DFT results

According to r2SCAN, Y3Rh3Ga8 (Immm) has a reflectance (λ = 450 nm) of 52 %, a reflectance (λ = 550 nm) of 51 %, a reflectance (λ = 633 nm) of 53 % and a reflectance (λ = 650 nm) of 53 %. At the r2SCAN level, ZnGaON (No. 26) shows a 2p-projected electron count per O site in the occupied bands of 5.1, an occupied O 2p band center relative to the valence band maximum of -4.50 eV, a 2p-projected electron count per N site in the occupied bands of 4.6 and an occupied N 2p band center relative to the valence band maximum of -2.93 eV. According to r²SCAN shifted to the HSE06 gap, AmB2O4Cl (No. 2) has a direct-transition absorption onset at α = 1 × 10⁴ cm⁻¹ of 3.32 eV, a calculated absorption edge offset above E_g of 0.04 eV, a direct-transition absorption onset at α = 10 × 10⁴ cm⁻¹ of 7.67 eV, a 589 nm absorption coefficient due to k-conserving transitions of 0.00 per μm and a η_max of an ideal 0.5 μm thick solar cell (direct transitions only) of 1.8 %. According to r2SCAN, BaY4S6 (No. 63) has a spectral width of the indefinite-permittivity range of 1.12 eV and a mean imaginary part of the interband dielectric function from 800 to 2500 nm of 4.9.